Simulation summary

At the PBEsol on HSE06 geometries level, Si on Al's site next to a vacancy of Al in wurtzite AlN in P63mc (charge 0, spin 1, about C1 symmetry, nucleus: Al with 4 N at 1.87 to 1.89 Å, 3.79 Å from the atom with the most spin, mean of 2 alike) (remark: the isotropic part lacks core polarization) shows an isotropic ²⁷Al hyperfine coupling a of -11.2 MHz and an axial ²⁷Al hyperfine coupling b (A∥ = a + 2b) of 0.46 MHz.